Crystal	Symmetry	System	Functional	Energy of the lowest plasmon for the best-conducting or the mean polarisation [eV]
orthorhombic Li2IrPt	Imm2, No. 44	wavelength: 633, thickness: 10	r2SCAN, for the best-conducting or the mean polarisation	13.18